## InNa5S4 (P21212)
r²SCAN+rVV10 results
crystal density: 2.48 g/cc
cohesive energy of the solid: 3.25 eV atom⁻¹

## CrAlAg2O4 (P-3m1)
r²SCAN+U results
computed energy gap: 1.76 eV

## Mg4Cs2SiSb2 (I4/mmm)
r2SCAN results
net magnetization: 0.00 Bohr magnetons per atom

## Ga3PdGd6 (Immm)
r2SCAN results
volume: 25.7 Å^3/atom

## α-stannous sulfide (Pnma)
optB86b-vdW results
crystal density: 5.13 g/cc
energy above the lowest-energy combination of other phases: -120 meV/atom
lab value: density 5.22 g/cm³ (herzenbergite)

## TcV2O6Cl2 (P-3m1)
r²SCAN+rVV10 results
energy change from FM to the most stable non-FM ordering: -85 meV per magnetic atom

## MnCs2O2 (I4/mmm)
HSE06 results
net magnetization: 0.00 Bohr magnetons per atom

## PtTm3 (Pnma)
r2SCAN results
remark: 4f moments left out; the magnetic order is undecided
highest magnetic moment on any atom: 0.04 μ_B
magnetic polarization J: 0.05 T
absolute value of the spin polarization at EF: 17 %
energy change from FM to the most stable non-FM ordering: 3.1 meV per magnetic atom